{"formula": "Hf(N(CH3)2)2 adsorbed on Hf/N-terminated HfN(100)", "xc": "rev-vdW-DF2", "remark": "the program warned about an electronic state", "shortest bond from adsorbate Hf to surface N [Å]": 2.06, "shortest bond from adsorbate Hf to surface Hf [Å]": 3.09, "shortest bond from adsorbate N to surface Hf [Å]": 2.38, "Hf-N bond length within the adsorbate [Å]": 2.22, "C-N bond length within the adsorbate [Å]": 1.47}